am-InGaZnO₄, O atom (bonded to 1 In, 1 Ga and 2 Zn; to 2 In and 1 Zn without the defect; 3.45 Å from the defect) at interstitial H (charge -1; as a hydroxyl; nearest metals Zn at 2.1 Å, Ga at 2.4 Å, In at 2.5 Å, Zn at 2.6 Å and Zn at 2.7 Å)
functional: r²SCAN
remark: such values missed their lab check; a learned potential made the glass; metals trap two of the electrons, and in HSE06 such forms are almost never as stable as charge +1; includes a lasting rearrangement of the glass
¹⁷O quadrupolar coupling constant C_Q: -1.24 MHz
η (EFG): 0.37